formula & space group & system & functional & remark & DOS within ~0.4 eV of E_F [states/eV per atom] \\
\hline
Ta3AlC2 & P63/mmc & Cd substituting for Ta (3-fold site), 1 in 24 & GGA-PBEsol & - & 0.248 \\
A15 Mo3Ge & - & Nb incorporated on the Ge sublattice, 1 out of 8 & HSE06 & - & 0.436 \\
V10Ge7 & P-31m, #162 & In incorporated on the Ge sublattice (12-fold site), 1 out of 14 & r²SCAN & - & 0.729 \\
V2Ta4C3 & P3m1, #156 & neutral Ta interstitial, cell size N_atoms = 36 & HSE06 & - & 0.327 \\
Hf2Ti5C2N5 & C2/m, #12 & - & r²SCAN & - & 0.324 \\
Sc4O & Pm-3m, #221 & - & r²SCAN & - & 1.381 \\
CdI2-type titanium ditelluride & - & Bi incorporated on the Ti sublattice, 1 out of 9 & HSEsol & - & 0.249 \\
ThSiSe & I4/mmm, #139 & - & GGA-PBEsol & doubtful & 0.213 \\